At the PET-OMat-S (machine-learned potential) level, the (001) monoclinic Ni2Co5 surface (C2/m) (10.8 Å slab) shows a surface energy of 2.58 J/m^2.